{"compound": "hcp Co", "space_group": "P63/mmc", "method": "LDA", "remark": "doubtful: it includes the strain energy of another functional's geometry", "energy relative to the bcc structure [meV/atom]": -147.8}
{"compound": "ω-molybdenum", "method": "spline MEAM (force field)", "energy relative to the bcc structure [meV/atom]": 332.5}
{"compound": "hcp In", "space_group": "P63/mmc", "method": "PBE", "energy relative to the bcc structure [meV/atom]": -7.72}
{"compound": "niobium metal", "space_group": "#225", "method": "EAM (force field)", "energy relative to the bcc structure [meV/atom]": 187.0}
{"compound": "potassium metal", "space_group": "#166", "method": "PET-OMat-S (machine-learned potential)", "energy relative to the bcc structure [meV/atom]": -0.73}
{"compound": "double hexagonal close-packed lanthanum", "system": "started as P63/mmc", "method": "PET-OMAD-S (machine-learned potential)", "remark": "doubtful: it relaxed to a cell whose proportions differ from the given one's by over 8%", "energy relative to the bcc structure [meV/atom]": -49.94}
{"compound": "hcp chromium metal", "method": "CHGNet 0.3.0 (machine-learned potential)", "energy relative to the bcc structure [meV/atom]": 119.5}
{"compound": "face-centered cubic tantalum metal", "method": "r2SCAN+SOC", "remark": "doubtful: it includes the strain energy of another functional's geometry", "energy relative to the bcc structure [meV/atom]": 234.9}
{"compound": "hcp cesium", "method": "LDA", "remark": "doubtful: it includes the strain energy of another functional's geometry", "energy relative to the bcc structure [meV/atom]": 4.64}
{"compound": "Sm-type metallic lithium", "method": "PBE", "remark": "doubtful: it includes the strain energy of another functional's geometry", "energy relative to the bcc structure [meV/atom]": -1.36}
{"compound": "fcc titanium", "method": "r²SCAN", "remark": "doubtful: it includes the strain energy of another functional's geometry", "energy relative to the bcc structure [meV/atom]": -71.61}
{"compound": "Cu", "space_group": "I4/mmm", "method": "GFN1-xTB (tight binding)", "energy relative to the bcc structure [meV/atom]": -4.11}